Task: estimate the HISS result for a regular Si atom (as a self-trapping site) near the interface of SiO2 on Si(001) (z = 4.0 Å into a-SiO$_2$ (z = 0 at interface 2), bonding neighbors: 4 O) (remark: one site in one model; shallow levels aren't counted).
Answer: stable charge across the gap of Si 0.00 e